Crystal, Space group, System, Method, Remark, Result
tetragonal C₂ClCsN₂Ni, I4/mmm, -, GGA-PBEsol, -, computed largest energy gap near the Fermi level 0.622 eV; computed ε(lowest unoccupied) − ε(highest occupied) 0.622 eV
orthorhombic AuInSe₃Sn, Cmcm, "(010) face, 13.9-Å-thick slab", GGA-PBEsol, -, IP 4.96 eV
cubic Ba₂MnO₆U, Fm-3m, -, SOGGA, -, formation energy from the elements -2.81 eV atom⁻¹
TaMoSi, P-62m, -, rev-vdW-DF2, -, density of electronic states g(E) within roughly 0.2 eV on either side of the Fermi level 0.360 states/eV per atom
chalcopyrite As₂BeGe, -, -, r²SCAN, -, formation energy from the elements -0.25 eV atom⁻¹
tetragonal NbRu₂V, P4/mmm, "neutral Nb vacancy defect, 32-atom supercell, referenced to the pure elements", PET-OMat-S (machine-learned potential), -, E_form 2.49 eV
rhombohedral barium bismuthate, R-3, "substitutional Ag on the Bi site (site 1 of 2), 12.5% Ag doping", r²SCAN, -, lattice constant a 6.128 Å; c lattice constant 14.90 Å; average bond length at the dopant site (6 nearest neighbors) 2.253 Å; relative variation of the volume per atom -2.558 %
tetragonal As₄BeCdSn₂, I-42m, "substitutional Mg on the Be site, site fraction 1/5", HSE, doubtful: it includes the strain energy of another functional's geometry, ΔE_sub -0.26 eV
monoclinic Ag₄AuCuSn₄, Pm, "substitutional Pb on the Sn site (next to 4 Ag, 1 Au, 2 Cu and 3 Sn), 12.5% Pb doping", TPSS, -, density of electronic states g(E) within roughly 0.4 eV on either side of the Fermi level 0.341 states/eV per atom
monoclinic Be₂SSe₄Zn₃, Cm, "neutral native S interstitial, 30-atom supercell, referenced to the pure elements", r²SCAN, -, E_form 1.48 eV
monoclinic InS₄Sc₆, P2₁/m, "neutral Sc vacancy defect (3-fold site), supercell of 44 atoms", DFT-LDA, -, density of electronic states g(E) within roughly 0.4 eV on either side of the Fermi level 0.594 states/eV per atom
monoclinic CoRu₂Sc₃, C2/m, "substitutional Mo on the Ru site, site fraction 1/8", MACE-MPA-0 (machine-learned potential), doubtful, ΔE_sub 1.95 eV
trigonal PtS₂Se₄Sn₂, P3m1, "neutral S-on-Se antisite defect (site 3 of 4), supercell of 63 atoms", HSE, -, computed largest energy gap near the Fermi level 0.809 eV; computed ε(lowest unoccupied) − ε(highest occupied) 0.809 eV
tetragonal Cl₄Cs₂I₂Te, I4/m, "neutral Cl-on-I antisite defect, supercell of 36 atoms", r²SCAN, -, average outward breathing displacement of the defect's nearest neighbours -0.036 Å; largest host-atom relaxation distance 0.094 Å
orthorhombic Ag₂Te₃Ti, Cmc2₁, -, r²SCAN+rVV10, -, computed bandgap 0.40 eV
tetragonal FeIr₂NiTa₂Zn₂, P-4m2, "substitutional Al on the Zn site, site fraction 1/8", r²SCAN, -, density of electronic states g(E) within roughly 0.4 eV on either side of the Fermi level 0.458 states/eV per atom